[r²SCAN] Hf3CoIrCuInSb2 in P3m1: ΔH_f = -0.62 eV/atom
[HSE06] SrB5C2N2H3 in Cm: net spin moment = 0.00 Bohr magnetons per atom
[r2SCAN+rVV10] Na2Mg4GaAlTe8 in P1: net spin moment = 0.00 Bohr magnetons per atom
[r²SCAN] TeSO6 in P-1: ΔH_f = -1.02 eV/atom
[HSE06] Mg6GeTe8 in Imm2: calculated band gap E_g = 0.14 eV
[the study of doping limits (r2SCAN+rVV10, against HSE06's band edges)] BiAl2Te4 in P4/nnc: VBM-referenced Fermi energy at the hole-doping limit = 0.26 eV, n-type Fermi-level pinning position below the conduction band edge = 0.33 eV
[r²SCAN] Y7ThN8 in Fm-3m: shear modulus G = 120 GPa, tensile modulus = 292 GPa
[r²SCAN] Ta4Re3Pd in P4/mmm: net spin moment = 0.00 Bohr magnetons per atom